{"compound": "Sc3RhAl3Sn2", "space_group": "P-62m", "system": "(10-10) surface, 12.0 Å film", "method": "optB86b-vdW", "near-Fermi-level density of states (DOS, window half-width ≈ 0.2 eV) [states/eV per atom]": 0.520}
{"compound": "Mg5Zn4", "space_group": "I4/mmm", "system": "(100) face, 13.1 Å thin film", "method": "PBEsol", "near-Fermi-level density of states (DOS, window half-width ≈ 0.2 eV) [states/eV per atom]": 0.412}
{"compound": "Pu2Rh2In", "space_group": "P4/mbm", "method": "PBEsol+SOC", "near-Fermi-level density of states (DOS, window half-width ≈ 0.2 eV) [states/eV per atom]": 2.434, "highest spin moment of any atom [μ_B]": 4.399, "maximum on-site orbital magnetic moment (absolute value) [μ_B]": 2.512}
{"compound": "Mg3PtGa3Ge2", "space_group": "P-62m", "system": "(10-10) face, 11.7 Å thin film", "method": "BEEF-vdW", "near-Fermi-level density of states (DOS, window half-width ≈ 0.2 eV) [states/eV per atom]": 0.286}
{"compound": "FeCoPtNi", "space_group": "R3m", "method": "r2SCAN", "near-Fermi-level density of states (DOS, window half-width ≈ 0.2 eV) [states/eV per atom]": 1.102, "mean Fermi speed [10⁵ m/s]": 2.865, "spin polarization near the Fermi level [%]": -73.09, "highest spin moment of any atom [μ_B]": 3.077}
{"compound": "Hf6ZnSn2", "system": "film, in (10-10) orientation,, thickness ≈ 13 Å, indices referred to the ordered cell, Pb substituted for the outermost Sn", "method": "PBEsol", "remark": "doubtful: the average over energy may be far from the value at the Fermi level itself, and can even change the other way", "near-Fermi-level density of states (DOS, window half-width ≈ 0.2 eV) [states/eV per atom]": 1.056}
{"compound": "RhPdGa", "space_group": "I4mm", "system": "(110) surface, 12.3 Å film", "method": "MVS", "near-Fermi-level density of states (DOS, window half-width ≈ 0.2 eV) [states/eV per atom]": 0.639}
{"compound": "TaPt4", "space_group": "I4/m", "system": "(001) face, 11.7 Å thin film", "method": "r2SCAN", "near-Fermi-level density of states (DOS, window half-width ≈ 0.2 eV) [states/eV per atom]": 0.677}
{"compound": "NbMo4", "space_group": "I4/m", "system": "(100) face, 10.6 Å thin film", "method": "HISS", "near-Fermi-level density of states (DOS, window half-width ≈ 0.2 eV) [states/eV per atom]": 0.664}
{"compound": "LaRuCoB2", "space_group": "I-4m2", "system": "(100) face, 11.3 Å thin film", "method": "BLYP", "near-Fermi-level density of states (DOS, window half-width ≈ 0.2 eV) [states/eV per atom]": 0.549}
{"compound": "YPdNiIn", "space_group": "F-43m", "system": "(110) face, 7.0 Å thin film", "method": "r2SCAN+rVV10", "near-Fermi-level density of states (DOS, window half-width ≈ 0.2 eV) [states/eV per atom]": 0.631}
{"compound": "V2Al3", "system": "(100) film, about 9 Å thick ({310} on the underlying cubic axes), with In for the outermost Al", "method": "r2SCAN", "near-Fermi-level density of states (DOS, window half-width ≈ 0.2 eV) [states/eV per atom]": 0.780}
{"compound": "Fe2RhAu", "system": "film, in (100) orientation,, ~8 Å thick ({110} of the parent tetragonal lattice)", "method": "vdW-DF-C09", "near-Fermi-level density of states (DOS, window half-width ≈ 0.2 eV) [states/eV per atom]": 1.030, "spin polarization near the Fermi level [%]": -55.36, "highest spin moment of any atom [μ_B]": 3.075}
{"compound": "Hf3P", "space_group": "Cmcm", "method": "HSE06", "near-Fermi-level density of states (DOS, window half-width ≈ 0.2 eV) [states/eV per atom]": 0.390}
{"compound": "Hf4GaGeC2", "space_group": "P-6m2", "system": "(11-20) face, 8.2 Å thin film", "method": "HSE06", "near-Fermi-level density of states (DOS, window half-width ≈ 0.2 eV) [states/eV per atom]": 0.486}
{"compound": "Ta4Pt", "space_group": "I4/m", "system": "(100) face, 3.5 Å thin film", "method": "r2SCAN+D3(BJ)+SOC", "near-Fermi-level density of states (DOS, window half-width ≈ 0.2 eV) [states/eV per atom]": 0.844}
{"compound": "ordered Ga0.4Al0.6", "space_group": "R-3m", "system": "(10-11) face, 7.5 Å thin film", "method": "HISS", "remark": "doubtful", "near-Fermi-level density of states (DOS, window half-width ≈ 0.2 eV) [states/eV per atom]": 0.260}
{"compound": "La2AsSe", "space_group": "P4/mmm", "system": "(110) face, 15.2 Å thin film", "method": "r2SCAN+SOC", "remark": "doubtful", "near-Fermi-level density of states (DOS, window half-width ≈ 0.2 eV) [states/eV per atom]": 0.417}
{"compound": "Nb2W3Mo4", "space_group": "P-3m1", "system": "(0001) surface, 16.6 Å film", "method": "PBEsol", "near-Fermi-level density of states (DOS, window half-width ≈ 0.2 eV) [states/eV per atom]": 0.659}
{"compound": "IrRh3", "space_group": "I4/mmm", "system": "(100) face, 3.8 Å thin film", "method": "rev-vdW-DF2", "near-Fermi-level density of states (DOS, window half-width ≈ 0.2 eV) [states/eV per atom]": 1.996}
{"compound": "BiTeSe4", "space_group": "P2/m", "system": "2D sheet, 1L", "method": "mTASK", "near-Fermi-level density of states (DOS, window half-width ≈ 0.2 eV) [states/eV per atom]": 0.571}
{"compound": "Ti2TaIr", "space_group": "P4/mmm", "system": "(110) face, 6.5 Å thin film", "method": "LDA", "near-Fermi-level density of states (DOS, window half-width ≈ 0.2 eV) [states/eV per atom]": 1.247}
{"compound": "ScZrN2", "space_group": "R-3m", "method": "HSE06", "near-Fermi-level density of states (DOS, window half-width ≈ 0.2 eV) [states/eV per atom]": 0.207, "mean Fermi speed [10⁵ m/s]": 9.277}
{"compound": "TiNb2", "space_group": "I4/mmm", "system": "(110) face, 11.5 Å thin film", "method": "HSE06", "near-Fermi-level density of states (DOS, window half-width ≈ 0.2 eV) [states/eV per atom]": 1.141}
{"compound": "Y3Au2Ge4", "space_group": "C2/m", "system": "(010) face, 8.7 Å thin film", "method": "TM", "near-Fermi-level density of states (DOS, window half-width ≈ 0.2 eV) [states/eV per atom]": 0.396}
{"compound": "Cu3In", "space_group": "P63/mmc", "method": "PBEsol", "near-Fermi-level density of states (DOS, window half-width ≈ 0.2 eV) [states/eV per atom]": 0.318}
{"compound": "YScSi", "space_group": "I4/mmm", "method": "PBEsol", "near-Fermi-level density of states (DOS, window half-width ≈ 0.2 eV) [states/eV per atom]": 1.300, "Hill shear modulus [GPa]": 49.93, "polycrystalline Young's modulus (Hill) [GPa]": 123.2, "c11 [GPa]": 120.8, "c12 [GPa]": 55.86, "c13 [GPa]": 39.37}
{"compound": "YTi6Sn4", "space_group": "R-3m", "system": "(10-11) surface, 4.8 Å film", "method": "r2SCAN", "near-Fermi-level density of states (DOS, window half-width ≈ 0.2 eV) [states/eV per atom]": 1.010}
{"compound": "BaGa2Ge2", "space_group": "P-3m1", "method": "BLYP", "near-Fermi-level density of states (DOS, window half-width ≈ 0.2 eV) [states/eV per atom]": 0.227}
{"compound": "Zr4AuGaN2", "space_group": "P-6m2", "system": "(11-20) surface, 6.5 Å film", "method": "HSE06", "near-Fermi-level density of states (DOS, window half-width ≈ 0.2 eV) [states/eV per atom]": 0.502}
{"compound": "ZrTiSn", "space_group": "P4/nmm", "system": "(101) face, 10.6 Å thin film", "method": "HSE06", "near-Fermi-level density of states (DOS, window half-width ≈ 0.2 eV) [states/eV per atom]": 0.720}
{"compound": "Fe2Ge", "space_group": "I4/mmm", "system": "(110) face, 10.8 Å thin film", "method": "r2SCAN", "near-Fermi-level density of states (DOS, window half-width ≈ 0.2 eV) [states/eV per atom]": 0.497, "spin polarization near the Fermi level [%]": -37.92, "highest spin moment of any atom [μ_B]": 2.841}